Simulation summary

Q: What does r2SCAN+U+rVV10 give for Cl₂₆Mn₁₂Ni (P3̄, no. 147)?
A: The theoretical E_gap is 2.4 eV.